First-principles data

With r²SCAN, against HSE06's band edges, we obtain for Li_Zn in CdSe₄Zn₃ (P4̄3m, cubic) a deepest defect level measured from the nearest band edge of 0.15 eV and an EA − EV of the dopant of 0.15 eV.